Pt$_{3}$Be in Pm$\bar{3}$m by r²SCAN → volume per atom 13.9 Å³/atom
LuNi in I41/amd by r²SCAN → volume per atom 18.5 Å³/atom
LiLaOTe in P4/nmm by r2SCAN+rVV10 → volume per atom 21.4 Å³/atom
Ca$_{2}$Zn$_{2}$As$_{2}$Te in R$\bar{3}$m by HSE06+D3 → volume per atom 22.7 Å³/atom
SrAs2O6 in P-31m by SCAN → volume per atom 12.4 Å³/atom
Be2SiC2 in Pmm2 by r²SCAN → volume per atom 8.2 Å³/atom
Ba$_{2}$Sr$_{2}$NiFeMo$_{2}$O$_{12}$ in R$\bar{3}$m by r²SCAN → volume per atom 12.6 Å³/atom
NaTlAgMgSbSe$_{4}$ in R3m by r2SCAN+rVV10 → volume per atom 25.5 Å³/atom